DFT results

According to r2SCAN, N2 O2 Sc3 Ti1 in P4/mmm (nonmagnetic calculation) has an energy of formation of -2.61 eV per atom.